The (101) surface of GaAl3S6 in Pc was studied in r²SCAN, where its surface energy γ equals 0.55 J m-2.
The (213) face of tetragonal As₄Sn₃ in I-42m was studied in r²SCAN+rVV10, where its surface energy γ equals 0.68 J m-2.
The (10-13) face of trigonal BaCu₂KSb₂ in P-3m1 was studied in r²SCAN+rVV10, where its surface energy γ equals 0.67 J m-2.
The (10-11) face of hexagonal C₈GeSi₇ in P6₃mc was studied in r²SCAN (remark: may be polar), where its surface energy γ equals 3.24 J m-2.